Calculated properties

At the LC-ωPBE-D3(BJ)/SMD//B3LYP-D4 level, H<sub>3</sub>O⁺-assisted cleavage of the Si–O bond by HF in water for the SiF<sub>3</sub>-OSiH<sub>3</sub> cluster model of SiO<sub>2</sub> (3 more waters included explicitly, 1 mol dm⁻³ etchant with its components already associated, proceeds associatively) (remark: this method missed its lab check) shows a ΔG<sub>RC</sub> relative to isolated reactants (T = 25 °C) of 28.2 kJ/mol, a Gibbs energy of activation for TS1 measured from the separated reactants (Si-F formation and H transfer, 25 °C) of 42.3 kJ/mol, a ΔG of the first intermediate (adduct) vs. separated reactants at 25 °C of 26.5 kJ/mol, a G(TS2) − G(separated reactants) for H transfer at 25 °C of 38.9 kJ/mol, a relative Gibbs energy of the adduct INT2 (25 °C, separated reactants as zero) of 35.7 kJ/mol and a Gibbs energy ΔG of the Si–O bond-breaking transition state TS3 at 25 °C referenced to infinitely separated reactants of 55.2 kJ/mol.

At the ωB97M-V/SMD//B3LYP-D4 level, the H<sub>2</sub>PO<sub>4</sub>⁻-induced splitting of the Al–O bond in a water-solvated aluminum silicate cluster (Al(OH)<sub>2</sub>(H<sub>2</sub>O)-OSi(OH)<sub>3</sub>) (3 extra explicit H2O, [etchant] = 1 M, incoming ligand coordinates to the metal first) (remark: this method missed its lab check; includes the metal's uptake of water; the metal may hold too few waters; forms with a further bridge, which can be much lower, were left out) shows a ΔG<sub>RC</sub> relative to isolated reactants (T = 25 °C) of -25.4 kJ/mol, a Gibbs energy of activation for TS1 measured from the separated reactants (Al-O formation and H transfer, 25 °C) of -3.4 kJ/mol, a Gibbs energy change at 25 °C from the separated reactants to the first intermediate (bond uncleaved, metal bearing a new group other than water) of -56.2 kJ/mol, a Gibbs free energy change at 25 °C from the separated reactants to the second intermediate, with the bond intact and a new non-water ligand on the metal center of -20.2 kJ/mol, a Gibbs energy ΔG of the Al–O bond-breaking transition state TS3 at 25 °C referenced to infinitely separated reactants of -13.0 kJ/mol and a free energy of the product complex with respect to the isolated reactants at 25 °C of -37.1 kJ/mol.

According to ωB97M-V/C-PCM//B3LYP-D4, the aqueous cleavage of the Ge-N bond of Ge(OH)3-NHGeH3 (a cluster model of germanium oxynitride) by H3PO4 (3 added explicit waters, c(etchant) = 1 mol/L, along the associative path) (remark: this method missed its lab check) has a ΔG<sub>RC</sub> relative to isolated reactants (T = 25 °C) of 12.5 kJ/mol, a free energy of the Ge–O bond-forming transition state TS1 relative to the isolated reactants at 25 °C of 11.4 kJ/mol, a free energy of the adduct intermediate relative to the isolated reactants at 25 °C of -28.4 kJ/mol, a Gibbs free energy of TS2 (Ge–N bond cleavage) relative to the separated reactants at 25 °C of 13.5 kJ/mol and a free energy of the product complex with respect to the isolated reactants at 25 °C of -22.4 kJ/mol.

According to ωB97M-V/SMD//B3LYP-D4, the scission of the In-N bond in [In(OH)<sub>3</sub>-NH<sub>2</sub>]⁻ (a model cluster for InN in alkaline media) by HF<sub>2</sub>⁻ in aqueous solution (3 extra explicit H2O, [etchant] = 1 M, incoming ligand coordinates to the metal first) (remark: this method missed its lab check; continuum solvation is poor at so high a charge; includes the metal's uptake of water; the metal may hold too few waters) has a ΔG<sub>RC</sub> relative to isolated reactants (T = 25 °C) of -46.4 kJ/mol, a free energy of the In–F bond-forming transition state TS1 relative to the isolated reactants at 25 °C of -29.9 kJ/mol, a Gibbs energy change at 25 °C from the separated reactants to the first intermediate (bond uncleaved, metal bearing a new group other than water) of -62.5 kJ/mol, a ΔG<sub>TS2</sub> relative to the free reactants (In-F bond forming, T = 25 °C) of -55.7 kJ/mol, a Gibbs free energy change at 25 °C from the separated reactants to the second intermediate, with the bond intact and a new non-water ligand on the metal center of -75.3 kJ/mol and a Gibbs energy ΔG of the In–N bond-breaking transition state TS3 at 25 °C referenced to infinitely separated reactants of -45.8 kJ/mol.

According to PBE0-D3(BJ)/SMD//B3LYP-D4, the aqueous cleavage of the Si-H bond of Si(GeH3)2(SiH3)-H (a cluster model of SiGe) by HF (3 further explicit waters, etchant at 1 mol/L, associative path) (remark: this method missed its lab check) has a ΔG<sub>RC</sub> relative to isolated reactants (T = 25 °C) of 24.9 kJ/mol, a free energy of the adduct intermediate relative to the isolated reactants at 25 °C of 83.9 kJ/mol, a ΔG(TS2, Si–H cleavage + H transfer) vs. separated reactants at 25 °C of 83.3 kJ/mol and a free energy of the product complex with respect to the isolated reactants at 25 °C of -8.9 kJ/mol.

At the ωB97M-V/C-PCM//B3LYP-D4 level, Si–N bond cleavage in Si(OSiH<sub>3</sub>)<sub>3</sub>-NHSiH<sub>3</sub> (silicon oxynitride cluster model) via acid hydrolysis with H<sub>3</sub>O⁺ in water (3 added explicit waters, c(etchant) = 1 mol/L, along the associative path) (remark: this method missed its lab check) shows a ΔG<sub>RC</sub> relative to isolated reactants (T = 25 °C) of 43.6 kJ/mol, a free energy of the Si–O bond-forming transition state TS1 relative to the isolated reactants at 25 °C of 46.5 kJ/mol, a free energy of the adduct intermediate relative to the isolated reactants at 25 °C of 34.6 kJ/mol, a G<sub>rel</sub> of transition state 2 (H transfer and Si–N bond rupture, 25 °C, zero at the isolated reactants) of 54.4 kJ/mol and a free energy of the product complex with respect to the isolated reactants at 25 °C of -31.1 kJ/mol.

According to r2SCAN-D4/SMD//B3LYP-D4, Si-Si cleavage by aqueous HF/HCl in silicon modeled as the Si(SiH<sub>3</sub>)(OH)<sub>2</sub>-SiH<sub>3</sub> cluster (3 more waters included explicitly, 1 mol dm⁻³ etchant with its components already associated, proceeds associatively) (remark: this method missed its lab check) has a ΔG<sub>RC</sub> relative to isolated reactants (T = 25 °C) of 13.0 kJ/mol, a Gibbs energy of activation for TS1 measured from the separated reactants (Si-F formation and H transfer, 25 °C) of 63.7 kJ/mol, a free energy of the adduct intermediate relative to the isolated reactants at 25 °C of 56.0 kJ/mol, a ΔG(TS2) vs. separated reactants (Si–Si cleavage, 2 H transfers, 25 °C) of 87.0 kJ/mol and a free energy of the product complex with respect to the isolated reactants at 25 °C of -103.3 kJ/mol.

According to LC-ωPBE-D3(BJ)/SMD//B3LYP-D4, the aqueous Si(OH)F<sub>2</sub>-OSiH<sub>3</sub> + OH⁻ reaction (Si–O cleavage, SiO<sub>2</sub> cluster model) (3 added explicit waters, c(etchant) = 1 mol/L, along the associative path) (remark: this method missed its lab check) has a ΔG<sub>RC</sub> relative to isolated reactants (T = 25 °C) of -31.5 kJ/mol, a G(TS1) − ΣG(isolated reactants) at 25 °C (Si–O bond formation and 2 H transfers) of 22.4 kJ/mol, a free energy of the adduct intermediate relative to the isolated reactants at 25 °C of -51.3 kJ/mol, a Gibbs free energy of TS2 (Si–O bond cleavage) relative to the separated reactants at 25 °C of 12.1 kJ/mol and a free energy of the product complex with respect to the isolated reactants at 25 °C of -44.7 kJ/mol.

At the ωB97M-V/C-PCM//B3LYP-D4 level, the aqueous cleavage of the Si-O bond of SiF2-O in the ring SiF2O(SiH2O)4 (a cluster model of SiO2) by OH⁻ (3 added explicit waters, c(etchant) = 1 mol/L, along the associative path) (remark: this method missed its lab check) shows a ΔG<sub>RC</sub> relative to isolated reactants (T = 25 °C) of 35.2 kJ/mol, a free energy of the adduct intermediate relative to the isolated reactants at 25 °C of -63.7 kJ/mol, a Gibbs free energy of TS2 (Si–O bond cleavage) relative to the separated reactants at 25 °C of -4.7 kJ/mol and a free energy of the product complex with respect to the isolated reactants at 25 °C of -50.7 kJ/mol.

At the PBE0-D3(BJ)/SMD//B3LYP-D4 level, the aqueous-phase hydrolysis of the Si-Ge linkage by water in the Si(GeH<sub>3</sub>)<sub>2</sub>F-GeH<sub>3</sub> cluster representing SiGe (neat H₂O, associative path, 3 added explicit H₂O) (remark: this method missed its lab check) shows a ΔG<sub>RC</sub> relative to isolated reactants (T = 25 °C) of 23.0 kJ/mol, a G(TS1) − ΣG(isolated reactants) at 25 °C (Si–O bond formation and 2 H transfers) of 67.5 kJ/mol, a ΔG of the first intermediate (adduct) vs. separated reactants at 25 °C of 68.2 kJ/mol, a Gibbs free energy of TS2 (Si–Ge bond cleavage) relative to the separated reactants at 25 °C of 83.3 kJ/mol, a second-intermediate free energy referenced to the free reactants (bond broken, entering group bonded to the centre, 25 °C) of 67.6 kJ/mol and a free energy of the third transition state (2 hydrogen transfers) relative to the isolated reactants at 25 °C of 64.6 kJ/mol.

According to ωB97M-V/C-PCM//B3LYP-D4, the aqueous cleavage of the Si-O bond of SiF3-OSiH3 (a cluster model of SiO2) by water (helped by ethylenediamine) (3 further explicit waters, etchant at 1 mol/L, associative path) (remark: this method missed its lab check) has a ΔG<sub>RC</sub> relative to isolated reactants (T = 25 °C) of 32.3 kJ/mol, a ΔG of the first intermediate (adduct) vs. separated reactants at 25 °C of -51.7 kJ/mol, a G(TS2) − G(separated reactants) for the Si–O bond-forming and H-transfer step at 25 °C of -8.1 kJ/mol, a relative Gibbs energy of the adduct INT2 (25 °C, separated reactants as zero) of -35.6 kJ/mol, a G(TS3, Si-O breaking + H transfer) − G(separated reactants) at 25 °C of -7.8 kJ/mol and a free energy of the product complex with respect to the isolated reactants at 25 °C of -38.2 kJ/mol.

According to LC-ωPBE-D3(BJ)/SMD//B3LYP-D4, the aqueous cleavage of the B-N bond of B(OH)2-NHB(NH2)2 (a cluster model of boron nitride) by F⁻ (3 added explicit waters, c(etchant) = 1 mol/L, along the associative path) (remark: this method missed its lab check) has a ΔG<sub>RC</sub> relative to isolated reactants (T = 25 °C) of 29.8 kJ/mol, a free energy of the B–F bond-forming transition state TS1 relative to the isolated reactants at 25 °C of 77.6 kJ/mol, a ΔG of the first intermediate (adduct) vs. separated reactants at 25 °C of 54.0 kJ/mol, a G(TS2) − G(separated reactants) for H transfer at 25 °C of 71.2 kJ/mol, a relative Gibbs energy of the adduct INT2 (25 °C, separated reactants as zero) of 63.3 kJ/mol and a ΔG(TS3, H transfer) vs. separated reactants at 25 °C of 70.0 kJ/mol.

At the PBE0-D3(BJ)/SMD//B3LYP-D4 level, Si–O bond cleavage in Si(OH)<sub>3</sub>-OSiH<sub>3</sub> (a cluster model of SiO<sub>2</sub>) by HF in aqueous solution (4 added explicit waters, c(etchant) = 1 mol/L, along the associative path) (remark: this method missed its lab check) shows a ΔG<sub>RC</sub> relative to isolated reactants (T = 25 °C) of 17.0 kJ/mol, a free energy of the Si–F bond-forming transition state TS1 relative to the isolated reactants at 25 °C of 56.9 kJ/mol, a ΔG of the first intermediate (adduct) vs. separated reactants at 25 °C of 41.0 kJ/mol, a relative Gibbs energy of the adduct INT2 (25 °C, separated reactants as zero) of 43.5 kJ/mol and a free energy of the product complex with respect to the isolated reactants at 25 °C of 10.8 kJ/mol.

At the LC-ωPBE-D3(BJ)/SMD//B3LYP-D4 level, Si–O bond cleavage in Si(OSiH<sub>3</sub>)F<sub>2</sub>-OSiH<sub>3</sub> (a cluster model of SiO<sub>2</sub>) by HF in aqueous solution (2 added explicit waters, c(etchant) = 1 mol/L, along the associative path) (remark: this method missed its lab check) shows a ΔG<sub>RC</sub> relative to isolated reactants (T = 25 °C) of 30.7 kJ/mol, a Gibbs energy of activation for TS1 measured from the separated reactants (Si-F formation and H transfer, 25 °C) of 46.5 kJ/mol, a ΔG of the first intermediate (adduct) vs. separated reactants at 25 °C of 40.4 kJ/mol, a relative Gibbs energy of the adduct INT2 (25 °C, separated reactants as zero) of 38.1 kJ/mol and a free energy of the product complex with respect to the isolated reactants at 25 °C of 47.3 kJ/mol.

According to LC-ωPBE-D3(BJ)/SMD//B3LYP-D4, the aqueous cleavage of the Si-N bond of SiCl(OH)2-NHSiH3 (a cluster model of nitride with leftover Cl) by HF2⁻ (3 further explicit waters, etchant at 1 mol/L) (remark: this method missed its lab check) has a ΔG<sub>RC</sub> relative to isolated reactants (T = 25 °C) of 11.2 kJ/mol and a free energy of the product complex with respect to the isolated reactants at 25 °C of -37.1 kJ/mol.

At the DLPNO-CCSD(T)/CBS//B3LYP-D4 plus ωB97M-V/SMD solvation level, Si–O bond cleavage in Si(NH<sub>2</sub>)(OH)<sub>2</sub>-OSiH<sub>3</sub> (silicon oxynitride cluster model) via acid hydrolysis with H<sub>3</sub>O⁺ in water (3 added explicit waters, c(etchant) = 1 mol/L, along the associative path) (remark: this method missed its lab check) shows a ΔG<sub>RC</sub> relative to isolated reactants (T = 25 °C) of -6.4 kJ/mol, a free energy of the Si–O bond-forming transition state TS1 relative to the isolated reactants at 25 °C of 1.6 kJ/mol, a ΔG of the first intermediate (adduct) vs. separated reactants at 25 °C of -8.8 kJ/mol, a relative Gibbs energy of the adduct INT2 (25 °C, separated reactants as zero) of 9.7 kJ/mol, a ΔG(TS3, H transfer) vs. separated reactants at 25 °C of 22.2 kJ/mol and a G<sub>rel</sub> of the 3rd intermediate (adduct, T = 25 °C, zero at isolated reactants) of 10.2 kJ/mol.

At the ωB97M-V/SMD//B3LYP-D4 level, the cleavage by aqueous H<sub>3</sub>PO<sub>4</sub> of the Ge–N bond in a Ge(OH)<sub>3</sub>-NH<sub>2</sub> cluster modeling the oxidized surface of germanium nitride (3 added explicit waters, c(etchant) = 1 mol/L, along the associative path) (remark: this method missed its lab check) shows a ΔG<sub>RC</sub> relative to isolated reactants (T = 25 °C) of -2.1 kJ/mol, a free energy of the Ge–O bond-forming transition state TS1 relative to the isolated reactants at 25 °C of 5.0 kJ/mol, a free energy of the adduct intermediate relative to the isolated reactants at 25 °C of -38.5 kJ/mol, a Gibbs free energy of TS2 (Ge–N bond cleavage) relative to the separated reactants at 25 °C of 3.4 kJ/mol and a free energy of the product complex with respect to the isolated reactants at 25 °C of -41.7 kJ/mol.

At the r2SCAN-D4/SMD//B3LYP-D4 level, the aqueous cleavage of the Ge-Ge bond of Ge(GeH3)(OH)2-GeH3 (a cluster model of germanium) by two HF (3 more waters included explicitly, 1 mol dm⁻³ etchant with its components already associated, proceeds associatively) (remark: this method missed its lab check) shows a ΔG<sub>RC</sub> relative to isolated reactants (T = 25 °C) of 12.2 kJ/mol, a free energy of the adduct intermediate relative to the isolated reactants at 25 °C of 44.8 kJ/mol, a ΔG(TS2) vs. separated reactants (Ge–Ge cleavage, 3 H transfers, 25 °C) of 135.2 kJ/mol and a free energy of the product complex with respect to the isolated reactants at 25 °C of -2.4 kJ/mol.

At the r2SCAN-D4/SMD//B3LYP-D4 level, acid hydrolysis of the Si–C bond in the SiCN cluster model Si(NH<sub>2</sub>)<sub>3</sub>-CH<sub>2</sub>SiH<sub>3</sub> by aqueous H<sub>3</sub>O⁺ (3 added explicit waters, c(etchant) = 1 mol/L, along the associative path) (remark: this method missed its lab check) shows a ΔG<sub>RC</sub> relative to isolated reactants (T = 25 °C) of -30.7 kJ/mol, a G(TS1) − ΣG(isolated reactants) at 25 °C (Si–O bond formation and 2 H transfers) of 14.9 kJ/mol, a ΔG of the first intermediate (adduct) vs. separated reactants at 25 °C of -89.9 kJ/mol, a ΔG‡ of TS2 measured from the separated reactants at 25 °C (Si–O formation with 2 H transfers) of -19.2 kJ/mol, a relative Gibbs energy of the adduct INT2 (25 °C, separated reactants as zero) of -92.4 kJ/mol and a Gibbs energy of the third transition state relative to the separated reactants (Si-C breaks and H transfer, 25 °C) of 34.4 kJ/mol.

At the DLPNO-CCSD(T)/CBS//B3LYP-D4 plus ωB97M-V/SMD solvation level, the aqueous cleavage of the Si-Si bond of SiH2(OH)-SiH2CH3 (a cluster model of carbon-doped silicon) by HF2⁻ (3 added explicit waters, c(etchant) = 1 mol/L, along the associative path) (remark: this method missed its lab check) shows a ΔG<sub>RC</sub> relative to isolated reactants (T = 25 °C) of 21.9 kJ/mol, a free energy of the Si–F bond-forming transition state TS1 relative to the isolated reactants at 25 °C of 66.8 kJ/mol, a free energy of the adduct intermediate relative to the isolated reactants at 25 °C of 37.4 kJ/mol, a ΔG(TS2) vs. separated reactants (Si–Si cleavage, 2 H transfers, 25 °C) of 99.6 kJ/mol and a free energy of the product complex with respect to the isolated reactants at 25 °C of -110.8 kJ/mol.

According to ωB97M-V/C-PCM//B3LYP-D4, the aqueous cleavage of the Si-O bond of Si((CH2)3NH2)(OH)2-OSiH3 (a cluster model of a low-k film or a silane's monolayer) by HF (3 further explicit waters, etchant at 1 mol/L, associative path) (remark: this method missed its lab check) has a ΔG<sub>RC</sub> relative to isolated reactants (T = 25 °C) of -22.5 kJ/mol, a free energy of the Si–F bond-forming transition state TS1 relative to the isolated reactants at 25 °C of 19.3 kJ/mol, a free energy of the adduct intermediate relative to the isolated reactants at 25 °C of 8.3 kJ/mol, a Gibbs free energy of TS2 (Si–O bond cleavage) relative to the separated reactants at 25 °C of 30.3 kJ/mol and a free energy of the product complex with respect to the isolated reactants at 25 °C of 2.0 kJ/mol.

At the LC-ωPBE-D3(BJ)/SMD//B3LYP-D4 level, the aqueous cleavage of the Ge-Ge bond of Ge(OH)3-GeH3 (a cluster model of germanium) by OH⁻ (3 further explicit waters, etchant at 1 mol/L, associative path) (remark: this method missed its lab check) shows a ΔG<sub>RC</sub> relative to isolated reactants (T = 25 °C) of 13.7 kJ/mol, a free energy of the Ge–O bond-forming transition state TS1 relative to the isolated reactants at 25 °C of 40.5 kJ/mol, a ΔG of the first intermediate (adduct) vs. separated reactants at 25 °C of 16.6 kJ/mol, a Gibbs free energy of TS2 (Ge–Ge bond cleavage) relative to the separated reactants at 25 °C of 83.4 kJ/mol, a second-intermediate free energy referenced to the free reactants (bond broken, entering group bonded to the centre, 25 °C) of 75.9 kJ/mol and a ΔG(TS3, H transfer) vs. separated reactants at 25 °C of 88.3 kJ/mol.

At the ωB97M-V/C-PCM//B3LYP-D4 level, bond-breaking attack by two HF on the Si–O bond of the low-k SiOCH model cluster Si(CH<sub>3</sub>)(OH)<sub>2</sub>–OSiH<sub>3</sub> in water (3 more waters included explicitly, 1 mol dm⁻³ etchant with its components already associated, proceeds associatively) (remark: this method missed its lab check) shows a ΔG<sub>RC</sub> relative to isolated reactants (T = 25 °C) of 33.0 kJ/mol, a free energy of the Si–F bond-forming transition state TS1 relative to the isolated reactants at 25 °C of 77.9 kJ/mol, a ΔG of the first intermediate (adduct) vs. separated reactants at 25 °C of 59.0 kJ/mol, a TS2 free energy vs. free reactants (3 H transfers, 25 °C) of 68.0 kJ/mol, a relative Gibbs energy of the adduct INT2 (25 °C, separated reactants as zero) of 47.0 kJ/mol and a free energy of the product complex with respect to the isolated reactants at 25 °C of 14.2 kJ/mol.

At the LC-ωPBE-D3(BJ)/SMD//B3LYP-D4 level, the aqueous cleavage of the Si-N bond of Si(CH3)2(NH2)-NHSiH3 (a cluster model of SiCN) by HF with H3O⁺ (3 further explicit waters, etchant at 1 mol/L, its parts already together, associative path) (remark: this method missed its lab check) shows a ΔG<sub>RC</sub> relative to isolated reactants (T = 25 °C) of -43.1 kJ/mol, a Gibbs energy of activation for TS1 measured from the separated reactants (Si-F formation and H transfer, 25 °C) of -14.2 kJ/mol, a ΔG of the first intermediate (adduct) vs. separated reactants at 25 °C of -41.4 kJ/mol, a relative Gibbs energy of the adduct INT2 (25 °C, separated reactants as zero) of -73.7 kJ/mol, a Gibbs energy ΔG of the Si–N bond-breaking transition state TS3 at 25 °C referenced to infinitely separated reactants of -50.1 kJ/mol and a free energy of the product complex with respect to the isolated reactants at 25 °C of -93.4 kJ/mol.

According to PBE0-D3(BJ)/SMD//B3LYP-D4, the aqueous oxidation of the Si-Si bond of Si(OH)F2-SiH3 (a cluster model of silicon) by HO2⁻ (3 further explicit waters, etchant at 1 mol/L, multistep oxidation) (remark: this method missed its lab check) has a ΔG<sub>RC</sub> relative to isolated reactants (T = 25 °C) of -31.2 kJ/mol, a G(TS1) − ΣG(isolated reactants) at 25 °C (Si–O bond formation and 2 H transfers) of 2.7 kJ/mol, a free energy of the adduct intermediate relative to the isolated reactants at 25 °C of -35.2 kJ/mol, a free energy of the second transition state (Si–O bond forming, Si–Si and O–O bonds breaking, hydrogen transfer) with respect to the isolated reactants at 25 °C of -17.1 kJ/mol and a free energy of the product complex with respect to the isolated reactants at 25 °C of -560.3 kJ/mol.

At the ωB97M-V/SMD//B3LYP-D4 level, the scission by HF(aq) with H<sub>3</sub>PO<sub>4</sub>(aq) of the Si–N bond in the Si(OH)<sub>3</sub>-NHSiH<sub>3</sub> cluster model of SiN_x (3 more waters included explicitly, 1 mol dm⁻³ etchant with its components already associated, proceeds associatively) (remark: this method missed its lab check) shows a ΔG<sub>RC</sub> relative to isolated reactants (T = 25 °C) of 26.7 kJ/mol, a free energy of the Si–F bond-forming transition state TS1 relative to the isolated reactants at 25 °C of 42.1 kJ/mol, a free energy of the adduct intermediate relative to the isolated reactants at 25 °C of -5.1 kJ/mol and a free energy of the product complex with respect to the isolated reactants at 25 °C of -48.7 kJ/mol.

According to ωB97M-V/C-PCM//B3LYP-D4, SiF<sub>3</sub>–CH<sub>3</sub> + H<sub>3</sub>PO<sub>4</sub> (aqueous Si–C cleavage, low-k organosilicate cluster model) (3 added explicit waters, c(etchant) = 1 mol/L, along the associative path) (remark: this method missed its lab check) has a ΔG<sub>RC</sub> relative to isolated reactants (T = 25 °C) of 37.3 kJ/mol, a free energy of the Si–O bond-forming transition state TS1 relative to the isolated reactants at 25 °C of 40.5 kJ/mol, a free energy of the adduct intermediate relative to the isolated reactants at 25 °C of 48.6 kJ/mol, a Gibbs energy of the second transition state relative to the separated reactants (Si-O forms, Si-C breaks and H transfer, 25 °C) of 162.8 kJ/mol and a free energy of the product complex with respect to the isolated reactants at 25 °C of -37.8 kJ/mol.

According to PBE0-D3(BJ)/SMD//B3LYP-D4, aqueous Si–N cleavage in a silicon nitride cluster model (ring Si(OH)<sub>2</sub>NH(SiH<sub>2</sub>NH), site Si(OH)<sub>2</sub>-NH, etching species HF<sub>2</sub>⁻) (3 added explicit waters, c(etchant) = 1 mol/L, along the associative path) (remark: this method missed its lab check) has a ΔG<sub>RC</sub> relative to isolated reactants (T = 25 °C) of 18.9 kJ/mol, a free energy of the Si–F bond-forming transition state TS1 relative to the isolated reactants at 25 °C of 43.9 kJ/mol, a free energy of the adduct intermediate relative to the isolated reactants at 25 °C of -62.8 kJ/mol, a Gibbs free energy of TS2 (Si–N bond cleavage) relative to the separated reactants at 25 °C of -47.6 kJ/mol and a free energy of the product complex with respect to the isolated reactants at 25 °C of -104.7 kJ/mol.

At the ωB97M-V/C-PCM//B3LYP-D4 level, the aqueous cleavage of the Si-O bond of Si(OH)2(O⁻)-OSiH3 (a cluster model of SiO2 in an alkali) by H3PO4 (3 added explicit waters, c(etchant) = 1 mol/L, along the associative path) (remark: this method missed its lab check) shows a ΔG<sub>RC</sub> relative to isolated reactants (T = 25 °C) of -85.6 kJ/mol, a free energy of the Si–O bond-forming transition state TS1 relative to the isolated reactants at 25 °C of -50.2 kJ/mol, a free energy of the adduct intermediate relative to the isolated reactants at 25 °C of -52.6 kJ/mol, a G<sub>rel</sub> of transition state 2 (H transfer and Si–O bond rupture, 25 °C, zero at the isolated reactants) of -17.1 kJ/mol and a free energy of the product complex with respect to the isolated reactants at 25 °C of -63.2 kJ/mol.

According to LC-ωPBE-D3(BJ)/SMD//B3LYP-D4, Si–C bond cleavage in Si(NH<sub>2</sub>)<sub>3</sub>-CH<sub>2</sub>SiH<sub>3</sub> (a cluster model of SiCN) by HF in aqueous solution (3 added explicit waters, c(etchant) = 1 mol/L, along the associative path) (remark: this method missed its lab check) has a ΔG<sub>RC</sub> relative to isolated reactants (T = 25 °C) of -10.3 kJ/mol, a free energy of the Si–F bond-forming transition state TS1 relative to the isolated reactants at 25 °C of 6.1 kJ/mol, a ΔG of the first intermediate (adduct) vs. separated reactants at 25 °C of -43.4 kJ/mol, a G(TS2) − G(separated reactants) for the Si–O bond-forming and H-transfer step at 25 °C of 36.5 kJ/mol, a relative Gibbs energy of the adduct INT2 (25 °C, separated reactants as zero) of -42.8 kJ/mol and a Gibbs energy of the third transition state relative to the separated reactants (Si-C breaks and H transfer, 25 °C) of 81.0 kJ/mol.

According to PBE0-D3(BJ)/SMD//B3LYP-D4, the Ge(GeH<sub>3</sub>)<sub>3</sub>-H + H<sub>2</sub>O<sub>2</sub> reaction (Ge–H oxidation, aqueous, Ge cluster model) (3 additional explicit water molecules, 1 M etchant, single-step oxidation) (remark: this method missed its lab check) has a ΔG<sub>RC</sub> relative to isolated reactants (T = 25 °C) of 26.7 kJ/mol, an activation free energy ΔG‡ with respect to the isolated reactants for Ge–H/O–O cleavage and Ge–O/H–O formation with 4 H transferred at 25 °C of 116.6 kJ/mol and a free energy of the product complex with respect to the isolated reactants at 25 °C of -334.6 kJ/mol.

According to r2SCAN-D4/SMD//B3LYP-D4, H<sub>3</sub>O⁺-assisted cleavage of the Al–O bond by HF in water for the Al(OH)F(H<sub>2</sub>O)-OAl(OH)<sub>2</sub>(H<sub>2</sub>O) cluster model of Al<sub>2</sub>O<sub>3</sub> (via initial addition of the incoming ligand to the metal, 1 M etchant as a preformed complex, 3 added explicit waters) (remark: this method missed its lab check; includes the metal's uptake of water; the metal may hold too few waters; forms with a further bridge, which can be much lower, were left out) has a ΔG<sub>RC</sub> relative to isolated reactants (T = 25 °C) of -83.6 kJ/mol, a Gibbs energy of activation for TS1 measured from the separated reactants (Al-F formation and H transfer, 25 °C) of -32.7 kJ/mol, a Gibbs free energy of the intermediate (bond intact, new non-water ligand on the metal) relative to the separated reactants at 25 °C of -96.0 kJ/mol, a Gibbs free energy of TS2 (Al–O bond cleavage) relative to the separated reactants at 25 °C of -47.4 kJ/mol and a free energy of the product complex with respect to the isolated reactants at 25 °C of -73.2 kJ/mol.